Computed values

Cs2SnHgBr6 (R-3, #148) | HSE | heat of formation: -1.26 eV atom⁻¹
Cs3Rb2CuSb2 (R-3m, #166) | GGA-PBEsol | heat of formation: -0.36 eV atom⁻¹
In4As3Sb (Pmm2) | HSE | heat of formation: -0.31 eV atom⁻¹
SbSe2 (C2/m, #12) | r2SCAN+rVV10 (remark: doubtful: it includes the strain energy of another functional's geometry) | heat of formation: -0.23 eV atom⁻¹
TiNbWRu (Pmmm) | HSE (remark: doubtful: it includes the strain energy of another functional's geometry) | heat of formation: -0.37 eV atom⁻¹
Bi4P2Se3 (P-3m1, #164) | r2SCAN+D3(BJ) | heat of formation: -0.20 eV atom⁻¹
Mg3GeN (Pm-3m, #221) | PET-MAD-S 1.6 (machine-learned potential) | heat of formation: -0.56 eV atom⁻¹
Al4N2PAs (Pmm2, #25) | r2SCAN+rVV10 (remark: doubtful: it includes the strain energy of another functional's geometry) | heat of formation: -0.84 eV atom⁻¹
Y2ScInO (P4/mmm, #123) | SevenNet-l3i5 (machine-learned potential) | heat of formation: -1.55 eV atom⁻¹
Ti3Mn (Immm, #71) | PET-OMat-S (machine-learned potential) | heat of formation: -0.17 eV atom⁻¹
TiPtGe (P-62m, #189) | DFT-LDA (remark: doubtful: it includes the strain energy of another functional's geometry) | heat of formation: -0.80 eV atom⁻¹
Mg2Hg4TeSe5 (Cm, #8) | r²SCAN | heat of formation: -0.60 eV atom⁻¹
Ga4AlN2Sb3 (R3m, #160) | r²SCAN | heat of formation: 0.11 eV atom⁻¹
tin diiodide (SnI2) (R-3m, #166) | HSE (remark: doubtful: it includes the strain energy of another functional's geometry) | heat of formation: -0.61 eV atom⁻¹ [experimental value: SnI2 (C2/m): formation enthalpy -34.3 kcal/mol, or -0.496 eV/atom (298 K)]
Hf2TaReS4Se4 (C2/m) | DFT-LDA (remark: doubtful: it includes the strain energy of another functional's geometry) | heat of formation: -1.01 eV atom⁻¹
La2CoGa (R3m, #160) | DFT-LDA | heat of formation: -0.27 eV atom⁻¹
Pb6SSe3Te2 (Pmm2) | SevenNet-0 (machine-learned potential) | heat of formation: -0.51 eV atom⁻¹
TaNbMo3 (R3m, #160) | LAK | heat of formation: -0.15 eV atom⁻¹
RbVOBrCl3 (P1, #1) | r²SCAN | heat of formation: -1.79 eV atom⁻¹
SrMgNiGa (R3m, #160) | HSE | heat of formation: -0.22 eV atom⁻¹
ScZrIn (P6_3/mmc, #194) | PET-OMat-S (machine-learned potential) | heat of formation: -0.31 eV atom⁻¹
Ti3CN2 (I4/mmm, #139) | r²SCAN | heat of formation: -1.70 eV atom⁻¹
Sr2Pt2In (Immm, #71) | SCAN (remark: doubtful: it includes the strain energy of another functional's geometry) | heat of formation: -0.96 eV atom⁻¹
Zr4Zn3In (P4/mmm, #123) | r²SCAN | heat of formation: -0.32 eV atom⁻¹
TaAlB4 (P6/mmm, #191) | MACE-MPA-0 (machine-learned potential) | heat of formation: -0.36 eV atom⁻¹
MgY2 (P4/mmm, #123) | GGA-PBEsol | heat of formation: -0.05 eV atom⁻¹
VPd2Zn (P4/mmm, #123) | DFT-LDA | heat of formation: -0.42 eV atom⁻¹
LiZr3 (Cmcm, #63) | r²SCAN | heat of formation: 0.22 eV atom⁻¹
Hg2Zn3S2Te3 (Imm2, #44) | GGA-PBEsol | heat of formation: -0.36 eV atom⁻¹
MgGa2Se2STe (P1, #1) | r²SCAN | heat of formation: -0.88 eV atom⁻¹
BeCd4Te5 (I-4, #82) | mBEEF | heat of formation: -0.52 eV atom⁻¹
ordered Cd0.6Hg0.4Te (Imm2, #44) | r²SCAN | heat of formation: -0.42 eV atom⁻¹